According to r2SCAN, a zinc-for-tantalum substitution in B-Ta2O5 (#15) (site fraction 1/12) (remark: doubtful: two programs disagree under PBEsol) has a net spin moment of the cell of 3 μB.

According to r2SCAN, Al substituting for Si in FeCoSi (Pnma) (1 in 8) has a density of states within about 0.4 eV of the Fermi level of 0.660 states/eV per atom, a spin polarisation near the Fermi level of -45.15 %, a net spin moment of the cell of 24.27 μB and a largest spin moment on one atom of 2.570 μB.

According to HISS, the (10-10) face of hexagonal IrGa2 (#189) (12.3 Å slab) has a density of states within about 0.2 eV of the Fermi level of 0.307 states/eV per atom.

At the PBEsol level, a calcium-for-titanium substitution in ramsdellite-type TiO2 (25% Ca doping) shows a net spin moment of the cell of 2 μB and a largest spin moment on one atom of 0.971 μB.